DFT results

Compound  System  Theory  Remark  Shortest Sn-Se distance (Sn with 5 neighbors) [Å]  Longest Sn-Se distance (Sn with 5 neighbors) [Å]  Shortest Sn-Te distance (Sn with 5 neighbors) [Å]  Longest Sn-Te distance (Sn with 5 neighbors) [Å]
monolayer of SnS-type Sn2SeTe whose upper sublayer holds Sn and Se and whose lower sublayer holds Sn and Te  uniform polarization reversal at fixed lattice, at the transition state  r²SCAN+rVV10  not checked against measurements  2.68  3.44  2.89  3.25